Compound, Space group, Functional, Result
Ni4FePr, P-6m2, CHGNet 0.3.0 (machine-learned potential), volume 14.4 Å³/atom
CdCu2O4, R3m, PBEsol, calculated bandgap 0.00 eV